[PBE] Au3AgIn (space group P3m1): lattice parameter a = 4.596 Å, unit-cell edge length c = 5.731 Å, theoretical density = 12.89 g/cm³, mean nearest-neighbour distance = 2.781 Å, smallest interatomic separation = 2.762 Å
[PW91] In2AlAs3 (space group P3m1), neutral In-on-As antisite (next to 1 Al and 3 In), 24-atom cell: calculated gap between the highest occupied and lowest unoccupied levels = 0.000 eV
[PET-OMAD-S+D3(BJ) (machine-learned potential)] Cu4TiS4 (space group I-42m): ΔE_f = -0.67 eV/atom
[HSE06] ordered Ga0.2Al0.8As (space group I-4), (100) surface, 4.5 Å film (remark: doubtful: the step to a band edge, which was taken from another method's bands, may not hold here): ionization potential (IP) = 5.01 eV
[MACE-MPA-0+D3(BJ) (machine-learned potential)] Y2GaSc9N12 (space group C2/m): ΔE_f = -1.86 eV/atom
[SevenNet-0 (machine-learned potential)] BaSrNb2O6 (space group P4/mmm), neutral vacancy on the Nb sublattice, 30-atom cell, from the pure elements: formation energy = 1.77 eV
[PET-MAD-S 1.6 (machine-learned potential)] Zr2Ir (space group I4/mcm), (101) surface, 4.3 Å film: surface energy γ = 1.78 J/m2
[PET-OMat-S (machine-learned potential)] VNiSi (space group F-43m): G_H = 72.45 GPa, Hill-averaged Young's modulus = 188.5 GPa, elastic constant C11 = 237.8 GPa, elastic constant C12 = 118.1 GPa, elastic constant C44 = 82.33 GPa, VRH Poisson's ratio = 0.301
[HSE06@PBE] ordered Cs0.5Rb0.5Cl (space group P4/mmm), (110) surface, 6.7 Å film: ionization potential (IP) = 6.73 eV
[PBE] CrMo3C2N2 (space group P-6m2), (11-20) surface, 5.6 Å film (remark: doubtful): work function Φ = 4.12 eV
[PBE] AgBiAsI (space group R3m), (11-20) surface, 8.3 Å film (remark: doubtful: the cells may differ in a second way, such as a distortion that only some of them made, so their differences needn't come from the stated change): EA = 4.45 eV
[rev-vdW-DF2] HfSnSe2Te2 (space group Pm), sheet, 2 layers: cleaving energy = 0.30 J/m2
[PBEsol] PdPtGeSi (space group Cm) (remark: doubtful: it includes the strain energy of another functional's geometry): mixing energy relative to Pd2GeSi and Pt2GeSi in the Cm structure = -15.00 meV per atom
[PBEsol] Ca6As2I2ClBr3 (space group P-4m2): ΔE_f = -1.81 eV/atom
[vdW-DF-cx] KHg2, (110) film, about 11 Å thick, with In for the outermost Hg: work function Φ = 3.20 eV
[PBEsol+D3(BJ)] calcium disilicide (CaSi2), (11-20) film, about 12 Å thick: mean density of states in a window of roughly ±0.2 eV centred on E_F = 0.219 states/eV per atom